crystal; space group; case; method; calculated min. direct gap [eV]
HfPtS₄; P1; at 3 GPa; HSE06+D3(BJ); 1.467
NaScAg2Cl6; R3; at 1.5 GPa; hybrid DFT (HSE06); 4.600